{"formula": "the reaction Pt(MeCp)(CH3)2* → Pt(CH3)2* + (MeCp)* on Si-terminated PtSi(011) (axes b < a < c)", "xc": "optB88-vdW//rev-vdW-DF2", "remark": "this method puts whole depositions too far uphill; a pose with a barely broken bond is lower", "reaction energy with each species adsorbed separately [eV]": -0.54}
{"formula": "hexagonal dipalladium silicide", "sg": "P-62m", "case": "isolated [0001] nanowire with a diameter of 0.79 nm, made, longitudinal transport at 300 K, one 12-atom Pd8Si4 unit per period", "xc": "PBEsol on rescaled r²SCAN geometries", "remark": "not checked against measurements; very sensitive to the Fermi level", "G_ball [G₀]": 2.89, "ballistic conductance per unit area [×10¹⁵ S/m²]": 0.468, "ballistic conductance per unit area relative to bulk": 0.980, "CRTA conductivity divided by the bulk value at identical τ": 0.434}
{"formula": "amorphous indium zinc oxide with an atomic In:Zn ratio of 1:1", "case": "O atom (neighbours In at 2.09 Å (which has 4 O), In at 2.12 Å (5 O), In at 2.19 Å (6 O), Zn at 2.30 Å (5 O); 2.5 Å from the defect) at interstitial H (charge -1; as H on metal; nearest metals In at 2.0 Å, In at 2.0 Å, Zn at 2.8 Å, In at 2.9 Å and In at 3.8 Å)", "xc": "r²SCAN ΔSCF", "remark": "not checked against measurements; a learned potential made the glass; usually not the lowest form at this charge; without the cell's charged background, about 0.2 eV higher per unit of positive charge", "core-electron binding energy shift ΔCEBE of O 1s from the O mean in the defect-free film [eV]": -0.48}
{"formula": "clean Ru(0001)", "case": "reaction Et2S2 → C2H5S* + C2H5S* (Et2S2 = diethyl disulfide), 1.01 nm² surface unit cell, gas-phase pressure of 10 Pa", "xc": "transition-state theory on optB88-vdW//r²SCAN+rVV10", "remark": "r2SCAN+rVV10 missed its lab check on sticking probabilities; an upper limit; no saddle was found", "log10(r_net / s⁻¹) per site at 150 °C, competing reactions neglected": 4.4, "log10(r_net / s⁻¹) per site at 250 °C, competing reactions neglected": 4.3, "log10(r_net / s⁻¹) per site at 350 °C, competing reactions neglected": 4.3, "log10(r_net / s⁻¹) per site at 450 °C, competing reactions neglected": 4.2}
{"formula": "the gas-phase oxidative addition IrCl(CO)3 + Si2H6 → Ir(SiH3)2Cl(CO)3", "xc": "CCSD(T)//ωB97X-D3(BJ)", "remark": "the same calculation in ωB97M-V missed its lab check on activation energies; its basis overbinds saddles with such heavy atoms, so the barrier is probably too low", "activation enthalpy ΔH‡ at 298 K for the singlet pathway from isolated reactants [kJ mol⁻¹]": 47.6}
{"formula": "rhombohedral MoAl5", "sg": "R-3c", "case": "Mo self-interstitial (Mo_i)", "xc": "PBEsol + transition-state theory with r²SCAN vibrations", "remark": "the same calculation in r2SCAN missed its lab check on diffusion in compounds; its lowest form is Mo on Al's site plus Al interstitial; a lower path may exist", "log10 of the basal-plane defect diffusion coefficient in cm²/s at 300 °C": -8.4}
{"formula": "hydroxylated m-ZrO2(-111) with 4.5 bridging OH/nm²", "case": "reaction O-H* + Ru(tmm)(CO)3 → O-Ru(CO)3(tmm·H)* (Ru(tmm)(CO)3 = tricarbonyl(trimethylenemethane)ruthenium) at a full inhibitor layer of acetic acid (bound by AcOH + OH* → C2H3O2* + H2O; 4.5 per nm²), less one molecule per cell,, 1.33 nm² surface unit cell, gas-phase pressure of 10 Pa", "xc": "transition-state theory on optB88-vdW//r²SCAN+rVV10", "remark": "not checked against measurements; with estimated vibrations", "log10 of the forward rate constant from the adsorbed state (s⁻¹) at 250 °C": -4.7}
{"formula": "NH2/NH-terminated β-Si3N4(0001) (6.0 NH2 nm⁻², 6.0 NH nm⁻²)", "case": "reaction N-H* + Ta(NMe2)5 → N-Ta(NMe2)4* + HNMe2 (first ligand exchange), 1.50 nm² simulation cell", "xc": "r²SCAN+rVV10", "zero-point energy correction to the activation energy from the adsorbed state [eV]": -0.10, "ZPE contribution to the saddle-point energy relative to the separated reactants [eV]": -0.09, "ZPE(adsorbed state before reaction) − ZPE(separated reactants) [eV]": 0.01, "ΔZPE of reaction (separated reactants → separated products) [eV]": -0.03}
{"formula": "acid dissociation [Ir(OH)4(H2O)2] ⇌ [Ir(OH)5(H2O)]⁻ + H⁺ in water", "xc": "ωB97M-V/SMD//B3LYP-D4 with 12 explicit outer waters", "remark": "this method missed its lab check; the method's mean absolute error on like measurements is 1.6 log units", "pK_a at 25 °C": 6.2, "ΔG°_rxn(25 °C) [kJ mol⁻¹]": 35.4}
{"formula": "amorphous InGaZnO4", "case": "H atom (of a hydroxyl; nearest O at 0.994 and 1.67 Å; its O has Zn at 1.94 Å (which has 4 O), Ga at 1.94 Å (5 O)) at interstitial H (charge -1; as a hydroxyl; nearest metals Zn at 2.4 Å, Ga at 2.5 Å, Ga at 2.7 Å, Zn at 2.9 Å and Zn at 2.9 Å)", "xc": "LAK on r²SCAN geometries", "remark": "such values missed their lab check, which had only other elements; a learned potential made the glass; it may ionize in a larger cell; metals trap two of the electrons, and in HSE06 such forms are almost never as stable as charge +1", "²H C_Q [MHz]": 0.205, "ηQ": 0.11}
{"formula": "(0001) surface of fluorinated α-Al2O3, 15.3 F atoms/nm²", "case": "ligand transfer F* + AlCl3 → Cl* + AlFCl2, which hands Cl to a top Al atom (originally bonded to 3 O and 3 F), in-plane supercell area: 1.37 nm2", "xc": "r²SCAN+rVV10", "remark": "not checked against measurements; a surface atom is also pulled from its site; the product has a lower form", "overall reaction energy, separated reactants to separated products [eV]": 2.63, "energy of the desorbed gaseous product relative to its adsorbed state [eV]": 1.77}
{"formula": "cyclo[CCCHCHCH](a) → CHCHCHCC(a) step on a NiSi(111) slab with mixed Ni–Si termination", "xc": "harmonic transition-state theory on optB88-vdW//rev-vdW-DF2", "remark": "the same calculation in rev-vdW-DF2 missed its lab check on barriers; the surface itself rearranges", "lg(k_fwd/s⁻¹) at 200 °C": -8.8, "lg(k_fwd/s⁻¹) at 300 °C": -5.0, "lg(k_fwd/s⁻¹) at 400 °C": -2.4, "base-10 logarithm of the reverse reaction rate constant in s⁻¹ at 300 °C": 1.0}
{"formula": "a-HfO2 with an OH site density of 6.7 sites/nm²", "case": "reaction O-H* + BuCHCH2 → O-(BuCHCH2·H)* (BuCHCH2 = 1-hexene), 1.19 nm² periodic slab model", "xc": "HSE06-D3(BJ)//r²SCAN+rVV10", "remark": "r2SCAN+rVV10 missed its lab check on barriers; one patch of a glass that a learned potential made", "barrier height measured from the adsorbed state [eV]": 1.98, "ΔE‡ relative to the separated reactants [eV]": 0.94}
{"formula": "extra Mg atom in densified amorphous SiO2", "case": "Fermi level in the centre of the gap", "xc": "PBEsol on r²SCAN geometries", "remark": "not checked against measurements; the glass is a bond-switching model", "energetically favored charge state [e]": 2}
{"formula": "a-In–Ga–Zn–O with cation ratio In:Ga:Zn = 1:3:6", "case": "In atom (neighbours O at 2.07, 2.10, 2.15, 2.19 and 2.31 Å; nearest metal Ga at 3.18 Å; 5.01 Å from the defect) at an O vacancy (charge +1; the missing O was bonded to 1 Ga and 3 Zn; nearest metals Ga at 1.8 Å, Zn at 1.9 Å, Zn at 2.3 Å, Zn at 2.7 Å and Zn at 3.0 Å)", "xc": "HSE06 on r²SCAN geometries", "remark": "a learned potential made the glass; this form is never the stable one in HSE06", "s-orbital spin population in the atom's PAW sphere [electrons]": 0.002, "p-projected spin density integrated over the atomic PAW sphere [electrons]": 0.001, "d-orbital spin population in the atom's PAW sphere [electrons]": 0.001}
{"formula": "cubic titanium(III) nitride", "sg": "Fm-3m", "case": "free-standing (100) nanofilm (thickness 0.64 nm), 3 atomic planes, ordered array of 5.6 O adatoms per nm² on the upper surface", "xc": "r²SCAN", "remark": "partly reconstructed from the ideal cut", "vertical distance of oxygen above the slab's uppermost atom [Å]": 1.63, "shortest O–Ti adsorbate–substrate distance [Å]": 1.63}